Simulation summary

rVV10 predicts that BiGaO2S in P4mm, tetragonal has an enthalpy of formation of -1.34 eV atom⁻¹.
WC gives LiAlS2 in P-4m2 an enthalpy of formation of -1.28 eV atom⁻¹.
DFT (LDA) gives Zr3In in Pm-3n, cubic an enthalpy of formation of -0.32 eV atom⁻¹.
DFT (LDA) gives TiIrCu in I4mm, tetragonal (remark: doubtful: it includes the strain energy of another functional's geometry) an enthalpy of formation of -0.46 eV atom⁻¹.
PET-OMat-S (machine-learned potential) gives Hg2Zn3S2Se3 in R3m, rhombohedral an enthalpy of formation of -0.48 eV atom⁻¹.
r2SCAN+D3(BJ) gives Zn2P2Se5S in P1, triclinic an enthalpy of formation of -0.41 eV atom⁻¹.
DFT (r2SCAN) predicts that Cd4S3Se in I4/mmm, tetragonal has an enthalpy of formation of -0.72 eV atom⁻¹.
DFT (r2SCAN) gives Ag2Cu2InSn in I4mm an enthalpy of formation of 0.08 eV atom⁻¹.
DFT (LDA) gives Nb2CuCS2 in P3m1 (remark: doubtful: it includes the strain energy of another functional's geometry) an enthalpy of formation of -0.88 eV atom⁻¹.
WC predicts that CdZn3Se3Te in P3m1, trigonal has an enthalpy of formation of -0.45 eV atom⁻¹.
DFT (PBEsol) predicts that V2Os3 in I4/mmm has an enthalpy of formation of -0.06 eV atom⁻¹.
SevenNet-0 (machine-learned potential) gives Ni2CuIn in P4/mmm, tetragonal an enthalpy of formation of -0.06 eV atom⁻¹.
PET-OMAD-S (machine-learned potential) predicts that Al2Te3Se2 in Cm has an enthalpy of formation of -0.33 eV atom⁻¹.
DFT (PBEsol) gives RbY2InS4 in P-6m2, hexagonal an enthalpy of formation of -1.67 eV atom⁻¹.
PET-OMat-S (machine-learned potential) predicts that C3Ge2Si in P3m1 has an enthalpy of formation of 0.17 eV atom⁻¹.
DFT (PBEsol) predicts that InGa3AlAs2Sb3 in Cm, monoclinic has an enthalpy of formation of -0.16 eV atom⁻¹.